Calculated properties

* CH3NC(CH3)NCH2 adsorbed on Rh(111): optB88-vdW//rev-vdW-DF2 (remark: the same calculation in rev-vdW-DF2 missed its lab check on binding energies) harmonic Gibbs free energy of adsorption at 10 Pa and 200 °C -1.52 eV, harmonic Gibbs free energy of adsorption at 10 Pa and 300 °C -1.22 eV, harmonic Gibbs free energy of adsorption at 10 Pa and 400 °C -0.93 eV
* gas-phase silylation MoHCp(CO)3 + SiH4 → Mo(SiH3)Cp(CO)3 + H2: PW6B95-D3(BJ)//ωB97X-D3(BJ) (remark: not checked against measurements; part of the path wasn't followed, so the barrier may be higher) ΔH‡(298 K) relative to separated reactants on the singlet surface 182.9 kJ mol⁻¹
* removal of one hydrogen atom from an isolated CH2Br2 molecule to leave CHBr2: r2SCAN-D4//ωB97X-D3(BJ) (remark: not checked against measurements) BDE(0 K) 3.89 eV
* Al_Ti substitutional defect in amorphous Ti47N33O20, site-averaged: r²SCAN (remark: not checked against measurements; a learned potential made the glass) substitutional energy with respect to bulk aluminum and bulk titanium 1.76 eV
* amorphous SiO2 with 4.1 OH per nm², Ga atom (in a molecule with no bond to the surface; bonded to 3 C) of intact adsorbed GaEt3, coverage 0.69 per nm²: HSE06 ΔSCF on r2SCAN+rVV10 geometries (remark: not checked against measurements; one small patch, and a learned potential made the glass; the surface is metastable, as it has a lower form) core-level Ga 2p3/2 binding-energy shift (relative to Ga bonded to 3 C in gaseous GaEt3) -1.45 eV
* pristine (0001) facet of Co, ordered monolayer of the thiol C2H6S (R-SH → RS* + ½ H2, R = ethyl), areal density 3.81 nm⁻², 1-molecule supercell: r2SCAN+rVV10 on rev-vdW-DF2 geometries (remark: not checked against measurements) monolayer formation energy per molecule from the uncoated substrate and the vapor (negative values favorable) -1.82 eV, substrate workfunction (WF) before SAM deposition 5.12 eV
* diamond cubic Si, Si self-interstitial, charge -1, spin 1/2, about C2v symmetry, nucleus: Si with 4 Si at 2.35 to 2.36 Å, 5.99 Å from the atom with the most spin, mean of 4 alike: HSE06 (remark: probably depends on the cell's size; sensitive to the k-mesh) Voronoi atomic spin population ρ 0.001 electrons, s-projected spin magnetization within the atom's PAW sphere 0.001 electrons
* amorphous InGaZnO4 with 6.9 OH per nm², O atom (bonded to 2 H, and to Ga of the surface; donating an H bond to O) of intact adsorbed H2O, coverage 0.86 per nm²: HSE06 ΔSCF on r2SCAN+rVV10 geometries (remark: its lab check passed, but had no case like this; one small patch, and a learned potential made the glass; the surface is metastable, as it has a lower form) O 1s BE (vs. E_vac of the adsorbate-free surface, one-point calibration to experiment) 537.76 eV, oxygen 1s core-electron binding energy shift (ΔCEBE) from the same level in the substrate 3.23 eV